First-principles data

α-quartz SiO2 in P3221, interstitial B, net spin 1 μB at charge +2 and 0 μB at charge +1, in a metastable form at charge +1 by HISS (remark: one charge is never the lowest (negative U)) -> mass-weighted displacement ΔQ between the charge states (+2/+1) 7.04 amu^½ Å, largest displacement of an atom between the charge states (+2/+1) 0.74 Å
reaction MoCp2Cl2* + O* → Mo(cyclo[CCHCHCHCH])CpCl2* + OH* on Mo(110) by harmonic transition-state theory on r2SCAN+rVV10//rev-vdW-DF2 (remark: the same calculation in rev-vdW-DF2 missed its lab check on barriers; an adsorbate's ring lies on the surface, and has nearly left its metal; the path may rise further; the barrier may be far too high, as the path may not begin at the reactant's lowest pose; only an estimate, as no saddle converged; further bonds break past the saddle) -> log10 of the backward rate constant in s⁻¹ (300 °C, per site at unit coverages) -18.7
elementary step HI_ad → H_ad + I_ad on the Ir(111) surface in the presence of 2.9 coadsorbed CH₂CHCH₂ per nm², 1.03 nm² cell by RPBE//rev-vdW-DF2 (remark: no saddle, as the path falls straight to the products) -> energy of the proposed path's top above the separately adsorbed products 1.28 eV
As₂Se₃ glass, reaction Se-Se + HF → Se-F + H-Se of one molecule with one Se-Se bond, at one 2.35 Å bond picked for a low transition state, with the attacked Se bonded to 1 Se and 1 As, and the leaving Se to 1 Se and 1 As at an angle of 92° to the bond by transition-state theory on r2SCAN+rVV10 (remark: not checked against measurements; a learned potential made the glass; other bonds change too; the highest of 2 saddles; the attacked bond doesn't fully break; a higher saddle may lie on the way; no tunnelling or back reaction) -> log10 of the prefactor in s⁻¹ (including the zero-point term, 25 °C) 13.5, log10 of the rate constant in s⁻¹ (once the molecule is beside the bond, 400 °C) -1.4, log10 of the rate per bond in s⁻¹ (in equilibrium with the gas at 1 bar, 400 °C) -4.8, log10 of the prefactor in s⁻¹ (including the zero-point term, 400 °C) 12.9, log10 of the rate constant in s⁻¹ (once the molecule is beside the bond, 900 °C) 4.5, log10 of the rate per bond in s⁻¹ (in equilibrium with the gas at 1 bar, 900 °C) -0.1